1. SeI3 [C2/m]: r²SCAN+rVV10 per-atom electron population of the occupied Se(4p) states 3.9, mean energy of the filled selenium 4p states measured from the valence band edge -3.61 eV, per-atom electron population of the occupied I(5p) states 5.0, mean energy of the filled iodine 5p states measured from the valence band edge -1.98 eV
2. SnMoTi2 [Cmcm]: r2SCAN meta-GGA principal component of the electric field gradient at the titanium site -3.16 ×10²¹ V/m², Ti-site field-gradient asymmetry parameter 0.84, magnitude of the Ti quadrupole coupling constant 18.9 MHz, highest Ti NQR frequency 3.74 MHz, principal component of the electric field gradient at the molybdenum site 4.64 ×10²¹ V/m², Mo-site field-gradient asymmetry parameter 0.33
3. Zr2SiSb3 [P-4m2]: r2SCAN meta-GGA real part of the relative permittivity at 633 nm 22, ε″(633 nm) 24
4. CeCs2Te3O12 [R-3m]: r²SCAN shifted to the HSE06 gap photon energy at which the direct absorption coefficient reaches 1 μm⁻¹ 3.69 eV, theoretical absorption onset relative to the band gap 0.32 eV, photon energy at which the direct absorption coefficient reaches 10 μm⁻¹ 4.29 eV, absorption coefficient at 589 nm from direct transitions 0.00 per μm, limiting efficiency of a 0.5-micrometre-thick solar cell based on the direct absorption spectrum 0.8 %
5. Ru2Mo [C2/m], Mössbauer hyperfine parameters of 99Ru: r2SCAN meta-GGA site-averaged isomer shift δ_IS (rel. to Ru metal) 0.06 mm/s
6. In2SnSe4 [P-42m]: r²SCAN+rVV10 linear pressure coefficient of E_g -67.8 meV/GPa, theoretical dE_g/d ln V 1.94 eV, theoretical change in the smallest direct energy gap per unit volumetric strain 2.99 eV, bulk modulus B 28.5 GPa
7. Tl2AtBr [R-3m]: r²SCAN+rVV10 shifted to the HSE06 gap static index of refraction (electronic only) 2.43, optical dielectric constant 5.91, index of refraction at 589 nm 2.67, double refraction at long wavelengths 0.012, optical birefringence at 589 nm 0.006, photon energy at which the direct absorption coefficient reaches 1 μm⁻¹ 2.38 eV
8. Ru3FeO6 [Cmmm]: r²SCAN+U L* value 61, CIELAB red-green coordinate a* 13, yellowness (b*) 5, CIE 1976 a,b chroma 14
9. Ga4IrCo3 [I4/mmm]: r2SCAN meta-GGA E_f -0.25 eV atom⁻¹
10. CrCo2O5 [C2/c]: r²SCAN+U electron mass parallel to the a-axis 1.1 m_0, effective mass of electrons along the crystallographic b axis 4.1 m_0
11. CoPO4 [P21/c]: HSE06 hybrid DFT theoretical band gap 3.00 eV
12. Al5Sr5Ge [P-6m2]: r2SCAN meta-GGA L* value 79, CIELAB red-green coordinate a* -1, yellowness (b*) 3, CIE 1976 a,b chroma 3
13. NbPaBaO6 [P-31c]: HSE06 hybrid DFT theoretical band gap 4.94 eV
14. MgZnO2 [Pmc21]: r2SCAN meta-GGA hole eff. mass (a direction) 1.3 m_0, hole effective mass along [001] 4.6 m_0, m*_h,b 19 m_0
15. Co3HfSi2 [P6/mmm]: r2SCAN meta-GGA ħω_p 4.91 eV, √⟨v_F²⟩ 5.27 ×10⁵ m/s, ρ·λ 11.2 ×10⁻¹⁶ Ω m², plasma frequency along the direction where it is lowest 2.89 eV, plasma frequency along the direction where it is highest 7.45 eV, best-axis ρλ 5.16 ×10⁻¹⁶ Ω m²
16. TiFeBiPbO6 [Imm2]: r²SCAN+U principal component of the electric field gradient at the iron site -4.13 ×10²¹ V/m², Fe-site field-gradient asymmetry parameter 0.43, principal component of the electric field gradient at the titanium site -1.28 ×10²¹ V/m², Ti-site field-gradient asymmetry parameter 0.66, magnitude of the Ti quadrupole coupling constant 7.63 MHz, highest Ti NQR frequency 1.56 MHz
17. Fr2LiH3 [Cmcm]: HSE06 hybrid DFT theoretical direct gap E_g^dir 3.78 eV, theoretical band-gap energy (incl. SOC) 3.68 eV, theoretical direct band gap with SOC 3.73 eV
18. CuNi2Mn [P4/mmm]: r2SCAN meta-GGA wavelength at the reflectance minimum 390 nm, reflectance at the dip 54 %
19. SrCa3Mn3TiO12 [Amm2]: HSE06 hybrid DFT theoretical band gap 1.91 eV
20. V(CN2)F [Cmcm]: r²SCAN+rVV10 conduction-band effective mass 2.60 m_0
21. C4H14N2O6S2Zn [C2/c]: r²SCAN+rVV10 elastic constant C46 -4.0 GPa
22. SrSnBi [Cm]: r²SCAN+rVV10 mean Bader charge on strontium atoms 1.36 e, mean Bader charge on tin atoms -0.63 e, mean Bader charge on bismuth atoms -0.73 e
23. full-Heusler Fe2TiGe [Fm-3m]: r2SCAN meta-GGA energy above the convex hull 95 meV per atom, atomization energy per atom 4.76 eV atom⁻¹, mass density 8.18 g/cm3
24. vanadium oxytrifluoride [Pc]: r²SCAN+rVV10 linear pressure coefficient of E_g -77.8 meV/GPa, theoretical dE_g/d ln V 1.67 eV, theoretical change in the smallest direct energy gap per unit volumetric strain 1.85 eV, bulk modulus B 21.4 GPa